DFT results

| formula | system | method | remark | result |
|---|---|---|---|---|
| the reaction Rh(MeCp)(chd)* → Rh(cyclo[CH2CHCHCHCHCH])(MeCp)* + H* on Rh(211) precovered with 7.9 O per nm² | 1.78 nm² cell, chd: 1,3-cyclohexadiene | optB88-vdW//rev-vdW-DF2 | the same calculation in rev-vdW-DF2 missed its lab check on clean surfaces' barriers; the layer rearranges into a higher form than its reference, and a lower one may exist; an adsorbate's ring lies on the surface, and has nearly left its metal; the surface itself rearranges | energy barrier for the surface reaction from the adsorbed initial state 1.05 eV |
| loss of one O atom from adsorbed MoO2Br2 to the Mo(321) surface, leaving MoOBr2* and O*, at a CH3 precoverage of 7.2 per nm² | periodic surface cell of 1.11 square nanometres | optB88-vdW//rev-vdW-DF2 | the same calculation in rev-vdW-DF2 missed its lab check on clean surfaces' barriers; the layer rearranges into a higher form than its reference, and a lower one may exist; the barrier may be too high, as the path starts above the reactants' lowest state; the search may have missed a lower arrangement of the layer | energy barrier for the surface reaction from the adsorbed initial state 0.98 eV |
| reaction Ru(PhEt)(chd)* → Ru(cyclo[CH2CHCHCHCHCH])(PhEt)* + H* on Ru(10-15) precovered with 11.8 H per nm² | 1.69 nm² cell, PhEt: ethylbenzene, chd: 1,3-cyclohexadiene | RPBE//rev-vdW-DF2 | an adsorbate's ring lies on the surface, and has nearly left its metal; the barrier may be too low, as DFT didn't follow the whole path | energy barrier for the surface reaction from the adsorbed initial state 0.55 eV |
| loss of one N atom from adsorbed N2O to the Ir(111) surface, leaving NO* and N*, at a CO precoverage of 7.8 per nm² | periodic surface cell of 1.03 square nanometres | RPBE//rev-vdW-DF2 | the layer rearranges into a higher form than its reference, and a lower one may exist; the barrier may be too high, as the path starts above the reactants' lowest state; the reactant is unbound in this method, so this means little | energy barrier for the surface reaction from the adsorbed initial state 0.54 eV |
| TaCl dissociation (TaCl* → Ta* + Cl*) on Al3Ta(110), Al terminated, at an Al precoverage of 17.2 per nm² | periodic surface cell of 1.4 square nanometres | rev-vdW-DF2 | this method missed its lab check on clean surfaces' barriers; the surface itself rearranges; a lower path, on which other bonds change too, may exist | energy barrier for the surface reaction from the adsorbed initial state 1.37 eV |
| the reaction tmm* → CH2C(CH)CH2* + H* on Al-terminated Ni2Al3(10-11) | tmm: trimethylenemethane | RPBE//rev-vdW-DF2 | - | energy barrier for the surface reaction from the adsorbed initial state 2.03 eV |
| splitting of adsorbed SiClN(CH3)2 into adsorbed SiN(CH3)2 and one chlorine adatom on the silicon-terminated (210) face of HfSi (axis lengths b < c < a) | - | rev-vdW-DF2 | this method missed its lab check | energy barrier for the surface reaction from the adsorbed initial state 0.07 eV |
| the reaction H2* → 2 H* on Al-terminated RuAl(100) precovered with 14.9 Al per nm² | 1.07 nm² cell | optB88-vdW//rev-vdW-DF2 | the same calculation in rev-vdW-DF2 missed its lab check on clean surfaces' barriers; the layer is metastable | energy barrier for the surface reaction from the adsorbed initial state 0.69 eV; reverse reaction barrier with respect to separately adsorbed products 0.97 eV; transition-state energy relative to the gas-phase reactant 0.62 eV; change in apparent activation energy relative to the clean surface, both measured from the gas phase -0.24 eV |